Computed values

With LAK on r2SCAN geometries, we obtain for BAs (F-43m) with Ge on 6.25% of the As sites (2.3×10²¹ cm⁻³) (periodic array of neutral dopants, at the undoped r2SCAN lattice, no spin-orbit coupling) (remark: the same calculation in HSE06 missed its lab check) a calculated change in the band gap on doping (between the host-like band edges) of -0.098 eV.
With HSE06-D3(BJ)//r2SCAN+rVV10, we obtain for the ligand transfer F* + BCl3 → Cl* + BFCl2, which hands Cl to a top In atom (originally bonded to 6 F; already with 2 Cl in place of as many F) on (01-12)-oriented InF$_3$ surface (surface unit cell of 1.17 nm²) (remark: r2SCAN+rVV10 missed its lab check on barriers; other bonds change too; the product has a lower form; the saddle may be that of another motion) an overall barrier (largest rise from any state to a later one, desorption included) of 1.50 eV.
Calculations on a Ga dangling bond back-bonded to three N atoms near the interface of SiO$_2$ on the polar faces of GaN (0.7 Å into the GaN from interface 1, the Ga face, (0001), of GaN against SiO2, total charge 0, reaction: Ga• + H2S → Ga-SH + H) with r2SCAN + transition-state theory with a kT/h prefactor (remark: one path at one site in one model; a route with other bond changes is lower; the released atom ends up bonded, not free; more than one step, with one saddle converged; not checked against measurements) yield a log10 of the zero-point-corrected forward rate per second (at 125 °C) of -5.9, a log10 of the zero-point-corrected forward rate per second (at 400 °C) of 2.0, a log10 of the zero-point-corrected reverse rate per second (at 125 °C) of 4.1 and a log10 of the zero-point-corrected reverse rate per second (at 400 °C) of 7.9.
Calculations on the elementary step CH$_2$C(O)CHC(CH)O* → CH$_2$CCHC(CH)O* + O* at the Al/Ru-terminated (110) surface of RuAl with optB88-vdW//rev-vdW-DF2 (remark: not checked against measurements) yield a reaction energy (each species adsorbed separately) of -0.42 eV.
Calculations on heavily doped AlP (F-43m) with 1.56% substitution of Al by Si ([Si] = 3.8×10²⁰ cm⁻³) (periodic charge-neutral doping, pristine r2SCAN lattice constants, SOC not included) with DFT-r2SCAN (remark: not checked against measurements) yield a shift of the valence band edge on doping (aligned at the host's cores) of -0.012 eV, a spectral weight kept by the valence band edge of 98 %, a share of the valence band edge on Si of 0.1 %, a shift of the conduction band edge on doping (aligned at the host's cores) of -0.037 eV, a spectral weight kept by the conduction band edge of 98 % and a share of the conduction band edge on Si of 2.4 %.
Calculations on the aqueous conversion of [Y(SO4)2(H2O)7]⁻ (capped square antiprismatic, singlet, ligand bound by 2 sulfuryl O) to [Y(SO4)2(H2O)6]⁻ (dodecahedral, singlet, ligand bound by 2 sulfuryl O) (balanced by liquid water; ligand, in any protonation state: sulfate) with r2SCAN-D4/SMD//B3LYP-D4 with no outer waters (remark: not checked against measurements) yield a standard Gibbs energy change at 25 °C of -2.2 kJ/mol.
With r2SCAN+rVV10, we obtain for an initially uncovered monoclinic-phase HfO$_2$ (-111) facet following adsorption of 5.3 HBr per square nanometre (surface unit cell of 1.31 nm²) (remark: a rebuilt layer, which a real surface needn't reach) a mean Bader charge before the modification (surface O bonded to 2 H of the added atoms) of -1.25 e and a mean Bader charge after the modification (surface O bonded to 2 H of the added atoms) of -1.24 e.
With DD-PBE0, we obtain for oxygen interstitial defect in a-In-Ga-O, In/Ga = 1/1 (at a site where it rests at charge 0 as a peroxide ion, with O bonded to Ga at 1.89 Å, In at 2.21 Å, and O bonded to In at 2.15 Å, Ga at 2.27 Å, In at 2.37 Å, Fermi level at the conduction band minimum, against ½O2) (remark: a learned potential made the glass; not checked against measurements, and a related check on crystals missed; a single hole may be bound too weakly; one site in one model) a formation energy (charge -1) of -0.15 eV.
With DFT-r2SCAN, we obtain for Zn$_2$SnO$_4$ (P$_{4122}$) doped with 1.5×10^21 cm^-3 Si on Zn sites (6.25% substitution) (ordered neutral dopants, site coordinated by 4 O, undoped-host r2SCAN lattice, point symmetry 2) (remark: not checked against measurements; another form is close in energy, and other methods may prefer it) a change from spin-orbit coupling in the Fermi level's depth in the band (undoped host with as many electrons in rigid bands) of -0.001 eV.
Calculations on the reaction intermediate for cleavage of the Al–N bond in AlCl2(H2O)-NH2 (AlN cluster model) by HBr in aqueous solution (3 further explicit waters, etchant at 1 mol/L, its parts already together, a path on which the metal first binds the new group; at this point: with the bond whole and a new group other than water on the metal) with ωB97M-V/SMD//B3LYP-D4 yield a Al-N Wiberg bond order (bond to the leaving group) of 0.38, an intrinsic atomic orbital charge on the central Al of 1.07 e, an intrinsic atomic orbital charge on the leaving N of -0.80 e and a Al-Br Wiberg bond order (new bond) of 0.52.
With CCSD(T)//ωB97X-D3(BJ), we obtain for the gas-phase dissociative electron attachment e⁻ + Mg(iPr)2 → Mg(iPr) + iPr⁻ (remark: not checked against measurements) a thermochemical threshold energy at 0 K of 2.38 eV.
With r2SCAN+rVV10, we obtain for a surface P atom (bonded to 3 In, and to C of the adsorbate; 0.3 Å below the adsorbate-free surface's top heavy atom) beside reacted InMe3 (split into C2H6In (on In and P) and CH3 (on P)) on clean InP(110) (adsorption density 0.68 nm⁻²) (remark: other products may be lower) a shortest bond length P-In of 2.54 Å, a longest bond length P-In of 2.69 Å and a bond length P-C (to the adsorbate) of 1.86 Å.
With r2SCAN+rVV10//rev-vdW-DF2, we obtain for CH$_3$* → CH$_2$* + H* on RhAl(110), Al/Rh termination, 7.9 CH$_3$ per nm² precoverage (1.01 nm² surface supercell) (remark: not checked against measurements) a reaction energy (each species adsorbed separately) of 0.08 eV.
Calculations on Br trapped at a vacancy of Ir in IrSi (space group Pnma) (Br next to 6 Si and 1 Ir, including the vacancy's formation, Br taken from HBr with release of H2, removed Ir referred to the pure element) with r2SCAN+rVV10 on rescaled r2SCAN geometries (remark: not checked against measurements) yield a solution energy (without zero-point energy) of 4.68 eV and a solution energy (with zero-point energy from r2SCAN) of 4.68 eV.
With r2SCAN+rVV10, we obtain for the reaction Al(CH3)3(g) → Al(CH3)2* + CH3* (dissociative adsorption) at the two atoms of one dimer (bare As and bare As) on clean InAs(001) β2(2×4) (top-layer dimer, 2.96 nm² cell) a Al-As distance at the transition state (a bond that the reaction forms) of 2.52 Å, a C-As distance at the transition state (a bond that the reaction forms) of 2.33 Å, a Al-C distance at the transition state (a bond that the reaction breaks) of 2.17 Å and a lower bound on the transition state's imaginary frequency of 134 cm-1.
With DFT-r2SCAN, we obtain for a Ga atom (with a share of the trapped electrons; neighbours O at 1.85, 1.92 and 2.05 Å; nearest metal Zn at 2.43 Å; 1.71 Å from the defect) at an O vacancy (charge 0; the missing O was bonded to 2 Ga and 1 Zn; nearest metals Ga at 1.7 Å, Zn at 1.7 Å, Ga at 2.4 Å, Ga at 3.2 Å and Ga at 3.5 Å) in amorphous Ga-Zn-O with Ga:Zn = 2:1 (remark: not checked against measurements; a learned potential made the glass; with the core hole its sign may differ) an initial-state Ga 1s binding-energy shift (relative to its element's mean in the defect-free film) of 0.00 eV and an initial-state Ga 1s binding-energy shift (relative to the same atom without the defect) of -0.24 eV.
Calculations on the aqueous cleavage of the Si-Cl bond of Si(SiH3)3-Cl (a cluster model of silicon after a halogen's etch) by F⁻ (2 further explicit waters, etchant at 1 mol/L, associative path) with ωB97M-V/C-PCM//B3LYP-D4 (remark: this method missed its lab check; rough, as its top isn't a saddle) yield a Gibbs energy barrier at 25 °C (largest rise from the reactants or any minimum reached first) of 28.5 kJ/mol and a log10 of the Eyring rate per bond in s⁻¹ (25 °C, 1 mol/L of etchant) of 7.8.
With DFT-PBEsol, we obtain for Cl diffusion along the Σ7 (111) twist grain boundary in fcc Cu (remark: the same calculation in r2SCAN missed its lab check) an activation energy including any defect formation (along [3-2-1]) of 1.50 eV, an activation energy including any defect formation (along [14-5]) of 1.50 eV, an activation energy in the easiest direction minus the bulk's of -0.10 eV and an activation energy in the easiest direction minus the bulk's, plus the segregation energy of -0.66 eV.
With DFT-r2SCAN, we obtain for an O atom (bonded to 2 In and 1 Zn; to 3 In and 1 Zn without the defect; 3.18 Å from the defect) at interstitial H (charge -1; as a hydroxyl; nearest metals Zn at 2.4 Å, Zn at 2.5 Å, In at 2.9 Å, Zn at 3.0 Å and In at 3.1 Å) in amorphous In-Zn oxide (In:Zn = 1:2) (remark: not checked against measurements; a learned potential made the glass; it may ionize in a larger cell; metals trap two of the electrons, and in HSE06 such forms are almost never as stable as charge +1; includes a lasting rearrangement of the glass; without the cell's charged background, about 0.2 eV higher per unit of positive charge; with the core hole its sign may differ) an initial-state O 1s binding-energy shift (relative to its element's mean in the defect-free film) of -0.20 eV and an initial-state O 1s binding-energy shift (relative to the same atom without the defect) of -0.04 eV.
Calculations on scandium substituting for yttrium (ScY) in C-type yttria (most stable geometry for each charge state) with HSEsol (remark: not checked against measurements) yield a transition level above valence band (0/-1) of 5.49 eV, a pressure coefficient of the transition level's height above the valence band (0/-1) of 19 meV/GPa and a pressure coefficient of the transition level's depth below the conduction band (0/-1) of 7 meV/GPa.
Calculations on an In atom (bonded to 6 O; 3.84 Å from the defect) at an O vacancy holding one H (charge +1; as H on metal; the missing O was bonded to 2 In and 1 Zn; nearest metals Zn at 1.8 Å, In at 2.1 Å, In at 2.6 Å, In at 3.7 Å and Zn at 3.8 Å) in amorphous In-Zn oxide (In:Zn = 2:1) with DFT-r2SCAN (remark: such values missed their lab check, which had only other elements; a learned potential made the glass; includes a lasting rearrangement of the glass) yield a quadrupole coupling C_Q of ¹¹⁵In of 127 MHz and a field-gradient asymmetry η of 0.86.
Calculations on an ordered alloy with Bi on 1 of 8 As sites in GaAs (space group F-43m) (neutral Ga8As7Bi cell of symmetry F-43m, in shear on (111) along [11-2], other stresses relaxed) with DFT-PBEsol yield a true shear stress (at 21% shear strain) of 3.97 GPa, a true shear stress (at 24.5% shear strain) of 3.99 GPa and a true shear stress (at 28% shear strain) of 3.84 GPa.
With ωB97M-V/SMD//B3LYP-D4, we obtain for the second transition state in the aqueous cleavage of the Si-O bond of Si(CH3)(OH)2-OSiH3 (a cluster model of a low-k organosilicate) by acetic acid (3 further explicit waters, etchant at 1 mol/L, associative path; at this point: Si-O breaks) a Si-O Wiberg bond order (bond to the leaving group) of 0.15, an intrinsic atomic orbital charge on the central Si of 1.81 e and an intrinsic atomic orbital charge on the leaving O of -0.88 e.
With transition-state theory with Eckart tunneling on ωB97M-V//ωB97X-D3(BJ), we obtain for the gas-phase abstraction TiCpCl3 + SiCl3 → TiCpCl2 + SiCl4 (remark: not checked against measurements; overstated, as the saddle lies below the reactants) a log10 of the reaction probability per collision (100 °C, high-pressure limit) of -5.0, a log10 of the reaction probability per collision (200 °C, high-pressure limit) of -5.4, a log10 of the reaction probability per collision (300 °C, high-pressure limit) of -5.8 and a log10 of the reaction probability per collision (400 °C, high-pressure limit) of -6.0.
Calculations on a vacancy on the carbon sublattice neighboring sulfur substituting for carbon (VC–SC) in 4H-silicon carbide (on a hexagonal C lattice site and a quasi-cubic C lattice site, respectively, total spin moment 0 μB in the +2 charge state and 1 μB in the +1 charge state) with DD-r2SCAN (remark: such barriers missed their lab check, and real ones can be far lower) yield a Marcus capture barrier (electron capture at charge +2) of 0.50 eV, a classical capture barrier from the configuration-coordinate curves (hole capture at charge +1) of 0.62 eV and a Marcus capture barrier (hole capture at charge +1) of 0.25 eV.
With PBEsol on r2SCAN geometries, we obtain for solute Fe atoms in TaC (tantalum monocarbide) (space group Fm-3m) (Δμ$_i$ ≤ 0 and vacancy E$_f$ ≥ 0 as the only bounds on the rich limits, no limits from other compounds) (remark: the same calculation in r2SCAN missed its lab check) an equilibrium activation energy of diffusion by Ta vacancies, from its most stable site (Ta-rich) of 7.72 eV, an equilibrium activation energy of diffusion by C vacancies, from its most stable site (Ta-rich) of 3.35 eV, an equilibrium activation energy of diffusion by Ta vacancies, from its most stable site (C-rich) of 7.29 eV and an equilibrium activation energy of diffusion by C vacancies, from its most stable site (C-rich) of 4.63 eV.
With PBE0-D3(BJ)/SMD//B3LYP-D4 with 12 explicit outer waters, we obtain for [La(H$_2$O)$_9$]³⁺(aq) + C$_{10}$H$_{12}$N$_2$O$_8$⁴⁻(aq) ⇌ [La(C$_{10}$H$_{12}$N$_2$O$_8$)(H$_2$O)$_3$]⁻(aq) + 6 H$_2$O (ligand, in any protonation state: ethylenediaminetetraacetate) (remark: the same calculation in ωB97M-V/SMD missed its lab check; the method's mean absolute error on like measurements is 3.3 log units) a log10 of the binding constant at 25 °C of 31.7.
Calculations on α-quartz SiO$_2$ (0001) carrying 9.7 F/nm² and an adsorbed HF coverage of 0.7 per nm² (surface unit cell of 1.44 nm²) with r2SCAN+rVV10 (remark: a rebuilt layer, which a real surface needn't reach; from a provisional projection) yield a mean F-Si ICOHP (added F bonded to 1 Si) of -9.14 eV and a mean F-Si bond order ICOBI (added F bonded to 1 Si) of 0.67.
With harmonic transition-state theory on optB88-vdW//rev-vdW-DF2, we obtain for the reaction IrCl(CO)3* + Si* → Ir(CO)3* + SiCl* on Ir(111) precovered with 7.8 Si per nm² (1.03 nm² cell) (remark: the same calculation in rev-vdW-DF2 missed its lab check on clean surfaces' barriers; a bond is so stretched that an adsorbate may be little more than its pieces; it may split as it lands; the barrier may be far too high, as the path may not begin at the reactant's lowest pose; only an estimate, as no saddle converged; may be too fast, as any rise to the separated fragments isn't counted) a log10 of the forward rate constant in s⁻¹ (200 °C, per site at unit coverages) of 3.1, a log10 of the forward rate constant in s⁻¹ (300 °C, per site at unit coverages) of 4.7 and a log10 of the forward rate constant in s⁻¹ (400 °C, per site at unit coverages) of 5.9.
Calculations on a Zn atom (bonded to 5 O; to 4 O without the defect; 2.64 Å from the defect) at interstitial H (charge -1; as a hydroxyl; nearest metals Ga at 2.5 Å, Zn at 2.6 Å, Zn at 2.6 Å, Zn at 2.9 Å and Ga at 2.9 Å) in amorphous mixed oxide of indium, gallium and zinc in the atomic proportions 1:1:4 with HSE06 on r2SCAN geometries (remark: such values missed their lab check; a learned potential made the glass; it may ionize in a larger cell; metals trap two of the electrons, and in HSE06 such forms are almost never as stable as charge +1; the sign means little, as η is near 1) yield a quadrupole coupling C_Q of ⁶⁷Zn of 19.7 MHz.
Calculations on copper substituting for lanthanum (CuLa) in hexagonal lanthana (space group P-3m1) (charge -1, spin 1/2, about Cs symmetry, nucleus: La with 7 O at 2.36 to 2.82 Å, 4.03 Å from the atom with the most spin, mean of 2 alike) with PBEsol on HSE06 geometries yield a net spin on the atom (in its Voronoi cell) of 0.005 electrons.
Calculations on the reactant complex of the gas-phase abstraction SiH(N(CH3)2)3 + Cl → Si(N(CH3)2)3 + HCl (2S+1 = 2) with ωB97X-D3(BJ) yield an entropy at 298 K and 1 bar relative to the separated reactants of -118.4 J/(mol K), a Si-Cl distance (additional bond between the two reactants) of 3.07 Å, a Si-Cl Mayer bond order (additional bond between the two reactants) of 0.13, a N-Cl distance (additional bond between the two reactants) of 2.41 Å, a N-Cl Mayer bond order (additional bond between the two reactants) of 0.42 and a total Hirshfeld charge on the first reactant's atoms of 0.27 e.